We ran GAM on the (100) face of Ni1 Pt8 (I4/mmm, tetragonal) (d_slab = 8.2 Å) and found that its density of states within about 0.2 eV of the Fermi energy is 1.713 states/eV per atom, its spin polarization near E_F is -38.33 % and its largest atomic spin magnetic moment is 0.916 Bohr magnetons. We ran HSE06 on the (11-20) face of Mg1 Pd4 Sc1 Sn2 (R-3m, rhombohedral) (d_slab = 11.4 Å) and found that its density of states within about 0.2 eV of the Fermi energy is 0.363 states/eV per atom. When the (11-20) face of N4 Ti1 V1 Zr2 (R3m, rhombohedral) (d_slab = 4.6 Å) is calculated with r2SCAN, the density of states within about 0.2 eV of the Fermi energy is 0.588 states/eV per atom. We ran LDA on the (001) face of C1 In2 Ti4 (I4_1/amd, tetragonal) (d_slab = 19.1 Å) and found that its density of states within about 0.2 eV of the Fermi energy is 0.989 states/eV per atom. We ran PBEsol on the (100) face of Hf1 Nb2 Si2 Zr1 (I4mm, tetragonal) (d_slab = 7.6 Å) and found that its density of states within about 0.2 eV of the Fermi energy is 1.146 states/eV per atom. When a (110) thin film of Hf2 In1 Zn1 (~8 Å thick) is calculated with HSE06, the density of states within about 0.2 eV of the Fermi energy is 0.764 states/eV per atom. When Cu3Ge (I4/mmm) is calculated with r2SCAN, the density of states within about 0.2 eV of the Fermi energy is 0.245 states/eV per atom and the Fermi-surface average of v_F is 8.948 10⁵ m/s. When a (001) thin film of Ge1 Ti1 (~9 Å thick, outermost Ti replaced by Hf) is calculated with r2SCAN, the density of states within about 0.2 eV of the Fermi energy is 0.329 states/eV per atom. When Co2 Ni3 Pt4 (C2/m, monoclinic) is calculated with PBEsol, the density of states within about 0.2 eV of the Fermi energy is 1.142 states/eV per atom, the spin polarization near E_F is -54.24 %, the shear modulus (VRH average) is 88.26 GPa, the E_VRH is 236.8 GPa, the largest atomic spin magnetic moment is 1.952 Bohr magnetons and the Hill-averaged Poisson ratio is 0.342. We ran PBEsol on the (001) surface of LaCoGe2 (Cmcm) (10.5 Å film) and found that its density of states within about 0.2 eV of the Fermi energy is 0.785 states/eV per atom, its spin polarization near E_F is -23.07 % and its largest atomic spin magnetic moment is 0.798 Bohr magnetons. When the (001) face of Ca4 N1 Sn2 (I4_1/amd, tetragonal) (d_slab = 21.5 Å) is calculated with LDA, the density of states within about 0.2 eV of the Fermi energy is 0.557 states/eV per atom. When the (100) face of Au2 Ga1 La1 Si1 (P4/nmm, tetragonal) (d_slab = 4.3 Å) is calculated with HISS, the density of states within about 0.2 eV of the Fermi energy is 0.611 states/eV per atom.